B diffusion along the Σ5 (001) twist GB in fcc Rh by r²SCAN (remark: this method missed its lab check; may depend on the cell's width) -> interstitial B energy relative to the most stable B site there 0.00 eV
B diffusion along the coincidence interface of Mo(110) with Si-terminated 3C-SiC(111), 6:5 heterointerface supercell, azimuthal angle 19.5°, misfit strain of 2.3% and 0.2% accommodated in SiC by r²SCAN (remark: this method missed its lab check; an idealized interface; some host atoms leave their sites in the lowest form) -> interstitial B energy relative to the most stable B site there 0.00 eV